{"compound": "PbSSnTe (11-20)", "space_group": "R3m", "system": "6.6 Å thick film", "method": "PW91", "remark": "doubtful: it includes the strain energy of another functional's geometry", "surface energy [J/m²]": 0.34}
{"compound": "cadmium thiogallate (CdGa2S4)", "space_group": "Ama2", "method": "r²SCAN", "density [g/cm³]": 3.931, "mean distance to the nearest neighbour [Å]": 2.302, "lattice constant a [Å]": 7.755, "lattice constant b [Å]": 7.825, "lattice constant c [Å]": 10.59, "mean distance from Ga to its 4 nearest neighbours [Å]": 2.315, "experiment": "CdGa2S4 (tetragonal chalcopyrite type, I-4): density = 3.97 g/cm³ (directly measured)"}
{"compound": "S3SeSn2", "system": "substitutional germanium impurity at the tin site (Ge_Sn) (next to 5 S and 1 Se) in a sheet, sublattice concentration 1/12", "method": "LDA", "theoretical widest gap near the Fermi level [eV]": 0.778, "theoretical gap between filled and empty levels [eV]": 0.778}
{"compound": "LiNaNbO6Ta", "space_group": "R3", "method": "MS2", "hole mass (harmonic mean over directions) [m_e]": 2.979}
{"compound": "Ca2Hf4O12SnZn", "space_group": "Immm", "method": "SevenNet-l3i5 (machine-learned potential)", "elastic Debye temperature [K]": 466.6}
{"compound": "BiSbYb", "space_group": "Amm2", "system": "substitutional lead impurity at the antimony site (Pb_Sb) (next to 4 Bi, 2 Sb and 6 Yb), sublattice concentration 1/12", "method": "GGA-PBE", "substitution energy [eV]": 0.35}
{"compound": "Al2AsGaInP3", "space_group": "Ima2", "method": "PET-OMAD-S (machine-learned potential)", "formation energy [eV per atom]": -0.39}
{"compound": "FePt2Ni", "space_group": "Pmmm", "system": "(110) surface, 8.6 Å film", "method": "GGA-PBEsol", "net magnetic moment [μB per atom]": 1.09}
{"compound": "C2HfTa", "space_group": "P-6m2", "system": "neutral vacant carbon site (Vac_C) (next to 3 Hf and 2 Ta), calculated in a cell of 32 atoms", "method": "GGA-PBE", "density of states within about 0.4 eV of the Fermi level [states/eV per atom]": 0.327}
{"compound": "BiSbSeTe2", "system": "two-dimensional crystal", "method": "GGA-PBE", "theoretical widest gap near the Fermi level [eV]": 0.720, "theoretical gap between filled and empty levels [eV]": 0.720}
{"compound": "CdHgSeTe", "space_group": "P3m1", "method": "HSE", "theoretical widest gap near the Fermi level [eV]": 0.255, "theoretical gap between filled and empty levels [eV]": 0.255}
{"compound": "Al2Ga3N5", "space_group": "I-4m2", "system": "substitutional lead impurity at the gallium site (Pb_Ga) (site 2 of 2), sublattice concentration 1/15", "method": "SevenNet-0 (machine-learned potential)", "substitution energy [eV]": 3.77}
{"compound": "CdMg2O4Zn", "space_group": "R3m", "method": "GGA-PBE", "formation energy [eV per atom]": -1.88}
{"compound": "AsGaInP", "space_group": "P1", "system": "neutral vacant arsenic site (Vac_As) (site 3 of 3), calculated in a cell of 24 atoms", "method": "PBE+D3(BJ)", "theoretical gap between filled and empty levels [eV]": 0.000}
{"compound": "Al3GaAs4", "space_group": "P-43m", "system": "Be substituting for Ga, 1 in 4", "method": "PBE+D3(BJ)", "remark": "doubtful: it includes the strain energy of another functional's geometry", "substitution energy [eV]": 0.94}
{"compound": "magnesium silicide (Mg2Si)", "space_group": "Fm-3m", "system": "(1 1 0) slab, 9.0 Å thick film", "method": "r2SCAN+D3(BJ)", "ionization potential [eV]": 3.98}